Computed values

| Crystal | Case | Functional | Remark | Gain in integrated IR intensity per cell, taken as that of one line of matching height [km/mol] |
|---|---|---|---|---|
| α-cristobalite SiO2(101) with 4.9 single silanols per nm² | gain peak (mostly the symmetric N-C stretch of CH3 bonded to N) in the infrared difference spectrum (after less before, reacting groups only, field normal to the surface, 20 cm-1 line width) of the step Mg-O-H* + Hf(NMe2)4 → Mg-O-Hf(NMe2)3* + HNMe2 (earlier: MgCp2 binds at O-H and loses Cp as CpH, then H2O replaces the grafted group's Cp with OH, releasing CpH), 1.6 nm² cell | r2SCAN+rVV10 | not checked against measurements; other bonds also changed, which the equation doesn't show; the product may have lower forms | 26 |